crystal	space group	case	functional	remark	result
bare, unpassivated (10-10) GaN	-	N atom (bonded to 2 C and Sn, and to Ga of the surface; one of 2 alike) of intact adsorbed Sn(NMe2)4, areal coverage of 1.01 per square nanometer	r²SCAN on r²SCAN+rVV10 geometries	-	Bader charge of N (ground state) -1.26 e; Bader charge of N (with the core hole, counting its charge) -1.20 e; adsorbate's gain of Bader electrons with the core hole (which overstates the charge transfer) 0.29; range of the initial-state N 1s shifts over the like atoms (highest less lowest) 0.19 eV
zinc-blende Si0.5Ge0.5	-	Mn in an interstitial position, an ordered alloy, charge +1, spin 2, about C3v symmetry, nucleus: Ge with 4 Si at 2.39 to 2.47 Å and 1 Mn at 2.83 Å, 2.83 Å from the atom with the most spin, mean of 3 alike	DD-PBE0 on HSE06 geometries	the isotropic part lacks core polarization	isotropic ⁷³Ge hyperfine coupling a -1.98 MHz; axial ⁷³Ge hyperfine coupling b (A∥ = a + 2b) 0.18 MHz
CHCCHCHCHO(ads) → CHCCHCHCO(ads) + H(ads) on the Pt(111) surface	-	-	harmonic transition-state theory on r²SCAN+rVV10//rev-vdW-DF2	the same calculation in rev-vdW-DF2 missed its lab check on barriers	log10 of the forward rate constant in s⁻¹ (200 °C) 9.4; log10 of the forward rate constant in s⁻¹ (300 °C) 10.1; log10 of the forward rate constant in s⁻¹ (400 °C) 10.6; log10 of the backward rate constant in s⁻¹ (300 °C, per site at unit coverages) 1.9; log10 of the reaction probability per collision from the gas (300 °C) 0.0
pristine (001) facet of anatase TiO2	-	etch step SF4(g) → F (on 1 Ti) + SF3 (on 1 O), with the surface's Ti-O parted (SF4 breaking its S-F bond), 1.28 nm² surface cell	r²SCAN+rVV10	the surface is metastable, as it has a lower form	zero-point correction to the reaction energy (from the separated reactants to the product) 0.03 eV
reaction HI* → H* + I* on Rh(111) precovered with 1.9 (EtCp) per nm²	-	surface cell area 1.57 nm²	RPBE//rev-vdW-DF2	any barrier to entering the layer is left out; the saddle is mainly another motion than the bond's breaking	energy of the transition state relative to the gas-phase reactant 0.29 eV
TiSi2	Fddd	freestanding 0.62-nm-thick (010)-oriented thin film, a < b < c, 9 atomic layers thick, both surfaces Si-terminated and cut 0.72 Å above the next Ti layer, ordered H adlayer of 4.9 atoms/nm² on the top surface	RPBE on rescaled r²SCAN geometries	this method missed its lab check on elements' work functions	work function (mean of the top and bottom faces) 4.41 eV
wet-etch step in which H3PO4 in water breaks the Si-O bond of the SiO2 cluster model SiF3-OSiH3	-	no added explicit waters, c(etchant) = 1 mol dm⁻³, via an associative pathway	PBE0-D3(BJ)/SMD//B3LYP-D4	this method missed its lab check; in ωB97M-V/SMD it lies below a neighboring minimum, so is no barrier from that side	Gibbs energy of the second transition state relative to the separated reactants (H transfer, 25 °C) 41.6 kJ/mol
(100)-oriented freestanding β-Ga2O3 (C2/m) film 6 cation layers thick	-	hkl in the 12.2 × 3.0 × 5.8 Å setting, 2×1 supercell, unpassivated, 1 In-substituted Ga sites per 35 Å² cell, dopants in the centre of the film	r²SCAN+rVV10	not checked against measurements	solution energy (taking up bixbyite In2O3 and giving off β-Ga2O3) 0.361 eV per In; magnitude of the change on doping in the vacuum-level step 0.15 eV
CdTe	-	N substitutional on Te, μi = μi(pure element) for every species	r²SCAN+rVV10 with HSE06 band edges	not checked against measurements	formation energy with Fermi level in mid gap 2.96 eV; most stable charge with Fermi level in mid gap -1 e
hydroxylated m-HfO2(-111) surface (OH coverage: 2.3 nm⁻² terminal, 2.3 nm⁻² bridging)	-	those unreacted O-H bonds that were held in place (3 per cell) around the step OH* + EtSH → SEt* + H2O, cell area 1.3 nm²	finite-field PBEsol	not checked against measurements; each bond is taken as a local mode	summed infrared intensity of their stretches (before the step, field normal to the surface) 62 km/mol
Ta	P42/mnm	Cr on a lattice site, lowest-energy inequivalent site	RPBE on r²SCAN geometries	-	magnetic moment of Cr 0 μB
(001)-oriented polar orthorhombic ZrO2 (space group Pca2_1) between short-circuited titanium-terminated TiN(111) electrodes	-	8 cation planes thick, rock-salt TiN strained to fit the film, abrupt single-domain model, polarization counted from cubic fluorite, with 1/2 H added for each outermost cation at its top interface, polarized toward the top interface	r²SCAN+rVV10	the same calculation in HSE06 missed its lab check	electron barrier (interface that the polarization points away from) 0.91 eV; electron barrier (interface that the polarization points toward) 0.65 eV; hole barrier (interface that the polarization points away from) 3.51 eV; hole barrier (interface that the polarization points toward) 3.77 eV
wurtzite GaN with Be on 4.17% of the cation sites and Ge on 4.17% of the cation sites	-	stress-free, one quasi-random Ga44Be2Ge2N48 cell	r²SCAN+rVV10	not checked against measurements	lattice constant a 3.161 Å; lattice constant c 5.148 Å
OH/H-terminated GaAs(110) (one OH on each surface Ga, one H on each surface As)	-	band of the Si-O stretch of O bonded to Ga and Si (mixed with the Ga-O stretch of O bonded to Ga and Si; one mode per cell) at the reacting site after the step O-H* + SiMe3(NMe2) → O-SiMe3* + HNMe2, cell area 1.4 nm²	r²SCAN+rVV10	the product may have lower forms	mean length of the stretching bonds 1.641 Å; Cartesian force constant between the bond's two atoms (along the bond) 24.1 eV/Å²; share of the named motion in the band 74 %
reactant complex (RC) for the abstraction ReF6(g) + SiCl3(g) → ReF5(g) + SiCl3F(g)	-	spin triplet	PBE0-D3(BJ)//ωB97X-D3(BJ)	not checked against measurements; strong spin-orbit coupling is left out	enthalpy at 298 K relative to the separated reactants -7.3 kJ/mol
hydroxylated bixbyite In2O3(111) (3.4 bridging OH per nm²) with adsorbed SiF4	-	coverage 0.56 × 10¹⁴ cm⁻², molecular state	r²SCAN+rVV10	-	shortest bond from adsorbate F to surface In 2.26 Å; shortest bond from adsorbate Si to surface O 1.68 Å; shortest hydrogen bond (O-H···F, from the surface's H to the acceptor) 1.76 Å; largest change in Si-F bond length on adsorption 0.179 Å